Calculated properties

We ran rev-vdW-DF2 on the band of the Si-O stretch of OH bonded to Si (mixed with the bend of OH bonded to Si; motion of the slab's own bonds; the lower in wavenumber of 2 such; 3 modes per cell) at the reacting site before the step O-SiMe3* + [AlMe2(OiPr)]2 → O-Al2Me3(OiPr)2* + SiMe4 (earlier: SiMe3(NMe2) binds at O-H and loses NMe2 as HNMe2) on OH-terminated α-cristobalite SiO2(101) with 4.9 single Si-OH groups per nm² (cell covering 1.6 square nanometres) (remark: not checked against measurements) and found that its IR band intensity per simulation cell (electric field along the surface normal) is 380 km/mol.
When the band of the symmetric C-H stretch of CH2 bonded to O and Ru (one mode per cell) at the reacting site after the step OMe* → H2C=O* + H* (earlier: OMe is adsorbed alone) on pristine Ru(0001) (cell covering 1.0 square nanometres) is calculated with GGA-PBEsol (remark: not checked against measurements; the product may have lower forms), the IR band intensity per simulation cell (electric field along the surface normal) is 4.7 km/mol.
When the band of the bend of SiH bonded to three Si (4 modes per cell) beside the reacting site before the step SiH3CH3(g) → SiH3* + CH3* (at two bonded surface atoms (bare Si and bare Si)) on otherwise H-terminated Si(110) (cell covering 1.3 square nanometres) is calculated with GGA-PBEsol (remark: not checked against measurements), the IR band intensity per simulation cell (electric field along the surface normal) is 1.3 km/mol.
When the band of the Si-N stretch of NH2 bonded to Hf and Si (4 modes per cell) at the reacting site before the step N-HfCl(NH2)2* + NH3 → N-Hf(NH2)3* + HCl (earlier: HfCl4 binds at N-H and loses Cl as HCl, then NH3 replaces the grafted group's Cl with NH2, releasing HCl (twice)) on β-Si3N4(0001) with 6.0 NH2/nm² and 6.0 NH/nm² (cell covering 1.5 square nanometres) is calculated with r2SCAN+rVV10 (remark: not checked against measurements; less sure, as it couples to atoms that were held), the IR band intensity per simulation cell (electric field along the surface normal) is 29 km/mol.
When the band of the bend of OH bonded to two Zn (the highest in wavenumber of 3 such; one mode per cell) at the reacting site before the step O-MoO2Cl* + H2O → O-MoO2(OH)* + HCl (earlier: MoO2Cl2 binds at O-H and loses Cl as HCl) on InGaZnO4 (amorphous, surface OH: 6.9 nm⁻²) (cell covering 1.2 square nanometres) is calculated with r2SCAN+rVV10 (remark: not checked against measurements; one small patch, and a learned potential made the glass), the IR band intensity per simulation cell (electric field along the surface normal) is 0.8 km/mol.
When the band of the symmetric Hf-F stretch of F bonded to two Hf (one mode per cell) on amorphous HfO2 surface with 6.7 fluorine atoms per square nanometer (cell covering 1.2 square nanometres) is calculated with GGA-PBEsol (remark: not checked against measurements; one small patch, and a learned potential made the glass), the IR band intensity per simulation cell (electric field along the surface normal) is 4.8 km/mol.